Calculated properties

Task: estimate the r2SCAN+rVV10 result for the reaction O-InMe(dmp)* + H2O → O-In(OH)(dmp)* + CH4 (co-reactant's ligand exchange; following O-H* + InMe2(dmp) → O-InMe(dmp)* + CH4; the grafted In is bonded to one O of the surface; dmp = 3-dimethylaminopropyl) on α-cristobalite SiO2(101) surface with 4.9 single silanol groups/nm² (1.63 nm² cell) (remark: this method missed its lab check on barriers).
Answer: ΔE‡ relative to the adsorbed reactants 1.25 eV, energy of the activated complex with the isolated reactants taken as zero 0.50 eV and reverse activation barrier Ea,r with respect to the adsorbed products 1.42 eV

Q: What does PBEsol on rescaled r2SCAN geometries give for the V_Ti–S complex in titanium disilicide (TiSi2) (space group Cmcm, no. 63) (S next to 8 Si) (remark: not checked against measurements)?
A: The binding energy Eb between the vacancy and the S interstitial (zero-point vibrations omitted, positive if binding is favourable) is 3.11 eV and the zero-point-corrected vacancy binding energy E_bind of interstitial S (ZPE from r2SCAN, positive when binding is favorable) is 3.14 eV.

Task: estimate the HSE06 result for interstitial O near the interface of amorphous SiO2 on amorphous InGaZnO4 (model 2) (0.4 Å into the amorphous SiO2 from interface 2, bonded to 2 O at charge +2, bonded to 1 Si + 2 Zn at charge -2) (remark: one site in one model).
Answer: total spin magnetization in charge state +2 0.00 μB, shortest bond distance from the O atom, to a neighboring O, charge state +2 1.407 Å and intrinsic atomic orbital (IAO) partial charge of O in charge state +2 -0.02 e

Q: What does HSE06 on r2SCAN geometries give for a single Y interstitial in amorphous SiO2 containing one OH group for every six Si atoms (charge +1, mean over cells) (remark: not checked against measurements; the glass is a bond-switching model; a lower path may be missing; a saddle is unconfirmed)?
A: The ΔE‡ for 10 Å migration from the lowest-energy site is 4.11 eV.